| Formula | Case | Functional | Quadrupole coupling constant e²qQ/h of ⁷⁵As [MHz] | Spin density integrated over the atom's Voronoi cell [electrons] |
|---|---|---|---|---|
| GaAs (gallium monoarsenide) | zirconium atom occupying a gallium lattice site, charge 0, spin 1/2, about D2 symmetry, nucleus: As with 4 Ga at 2.44 to 2.46 Å, 6.2 Å from the atom with the most spin, mean of 4 alike | DD-PBE0 on HSE06 geometries | -4.58 | 0.003 |